Calculations on ScAlCO [P63mc] with DFT-r2SCAN yield an elastic constant (C11) of 362 GPa, an elastic constant (C12) of 83.6 GPa, an elastic constant (C13) of 101 GPa, an elastic constant (C33) of 375 GPa and an elastic constant (C44) of 116 GPa.